Computed values

HISS run on near-interfacial V_O defect with one H atom added, a-La2O3 on a-SiO2, 0.3 Å deep in a-SiO2, measured from interface 1 (remark: one site in one model; includes a wider rearrangement of the stack; its depth differs with its charge; the same calculation in HSE06 missed its lab check) finished: ε(+1/-1) − E_VBM, a-La2O3 = 4.52 eV